DFT results

SevenNet-l3i5 (machine-learned potential) gives tetragonal BaTiO3 (under uniaxial strain of +2.4% in the [110] direction, other dimensions fixed) an E_strain of 6.618 meV per atom and a uniaxial tensile stress (negative in compression) of 6.436 GPa. PBE predicts that Sc4VN5 [R-3m, no. 166] has a DOS near E_F (about ±0.2 eV) of 0.192 states/eV per atom. SCAN gives TiGeO4 [R-3m] (remark: doubtful: it includes the strain energy of another functional's geometry) a formation energy of -2.45 eV atom⁻¹. r2SCAN gives wurtzite MgS [P63mc] a volumetric mass density of 2.073 g/cm³, a mean nearest-neighbour (NN) spacing of 2.446 angstrom, a lattice parameter a of 4.021 angstrom, a unit-cell edge length c of 6.447 angstrom and a mean distance d_avg of the 4 nearest atoms from the S site of 2.448 angstrom. As measured, MgS (cubic, Fm-3m) has a density of 2.68 g/cm³ (theoretical density). LDA predicts that MgNiZn [Imma, no. 74] (at 6 gigapascals) has a calculated band-gap energy of 0.00 eV. HSE06@PBE predicts that CdPtH6 [R-3, no. 148] (at 3 gigapascals) has a calculated band-gap energy of 1.98 eV. PBEsol predicts that CoNiCu [C2, no. 5] ((010) biaxial strain, ε = -3%) has a longest center-to-vertex distance in the Co coordination polyhedron of 2.580 angstrom and a relative change in the (010) interplanar spacing of 2.846 %. PET-MAD-S 1.6 (machine-learned potential) predicts that Ga2AlN2P [P3m1, no. 156] (remark: without LO-TO splitting) has an ω_max(Γ) of 744 cm⁻¹.